RPBE run on Si dangling bond backed by two O and one Si near the SiO2/Si(001) interface (model 2), 0.9 Å into the amorphous SiO2 from interface 1, total charge 0, reaction: Si-H + HCl → Si-Cl + H2 (remark: one path at one site in one model; not checked against measurements) finished: energy of the initial state relative to the neutral passivated site alone and HCl in the gas = 0.49 eV, energy of the transition state relative to the neutral passivated site alone and HCl in the gas = 1.93 eV, energy of the final state relative to the neutral passivated site alone and HCl in the gas = 0.68 eV, reaction energy from separated reactants to separated products = -0.36 eV